DFT results

Ir(001) on LiNbO3(11−20) (lithium niobate structure) was studied in r2SCAN+rVV10 (remark: this method failed a lab check: a work of adhesion's change between two substrates), where its work of separation equals 1.62 J m⁻², its W_adh (upper limit 2 × metal surface energy) equals 1.62 J m⁻² and its contact angle equals 123 °.